Calculated properties

formula & case & method & remark & result \\
\hline
free-standing h-BN monolayer with one hexagonal ring removed and its 6 rim atoms each terminated with one H, plus one Ru adatom & - & r2SCAN+rVV10 & this method missed its lab check; the atom pulls one of the sheet's from its place & saddle-point energy for passing through, measured from the free-atom limit -1.36 eV; E_f of the penetration transition state (μ_Ru = bulk Ru) 5.31 eV; energy at the top of the pass-through path measured from the adatom state on the pristine monolayer -0.47 eV \\
K single atom + V_S(top) in free-standing 1H-TaS2 monolayer & - & rev-vdW-DF2 & the same calculation in r2SCAN+rVV10 missed its lab check & saddle-point energy for passing through, measured from the free-atom limit 3.52 eV; E_f of the penetration transition state (μ_K = bulk K) 4.35 eV; energy at the top of the pass-through path measured from the adatom state on the pristine monolayer 6.92 eV \\
one Rh atom on free-standing pristine monolayer 1T-HfSe2 & - & r2SCAN+rVV10 & this method missed its lab check; may not be converged & saddle-point energy for passing through, measured from the free-atom limit -2.55 eV; E_f of the penetration transition state (μ_Rh = bulk Rh) 3.24 eV \\
Ag adatom on free-standing 1H-MoS2 monolayer with a θ = 21.8° 5-7 tilt GB featuring S-S bonds & - & RPBE on r2SCAN+rVV10 geometries & the same calculation in r2SCAN+rVV10 missed its lab check; the path didn't fully converge & saddle-point energy for passing through, measured from the free-atom limit 0.96 eV; energy at the top of the pass-through path measured from the adatom state on the pristine monolayer 1.11 eV \\
one H atom on free-standing pristine monolayer h-BN & - & r2SCAN+rVV10 & r2SCAN+rVV10 missed the one such barrier measured; bonds of the sheet break open & E(TS) − E(sheet) − E(free atom) for passage through the sheet 2.91 eV; energy relative to ½ H2 (at the transition state for passing through) 5.24 eV \\
one Ru atom on free-standing monolayer 1T-PtS2 with two S vacancies, one in each face and as close as they can be & - & RPBE on r2SCAN+rVV10 geometries & the same calculation in r2SCAN+rVV10 missed its lab check; the empty opening is metastable & saddle-point energy for passing through, measured from the free-atom limit -3.07 eV; energy at the top of the pass-through path measured from the adatom state on the pristine monolayer -0.37 eV \\
lone P atom on a substrate-free monolayer of hexagonal BN with one vacant N site & the relaxed defect's two sides differ, and one is called the upper & HSE06-D3(BJ) on r2SCAN+rVV10 geometries & r2SCAN+rVV10 missed the one such barrier measured; partly strain, at r2SCAN+rVV10's lattice constant & E(TS) − E(sheet) − E(free atom) for passage through the sheet -5.39 eV; energy relative to an adatom on the pristine sheet (at the transition state for passing through) -5.23 eV \\
isolated Cu atom on a suspended pristine InSe monolayer & - & HSE06+rVV10 on r2SCAN+rVV10 geometries & the same calculation in r2SCAN+rVV10 missed its lab check; may not be converged & saddle-point energy for passing through, measured from the free-atom limit -1.00 eV \\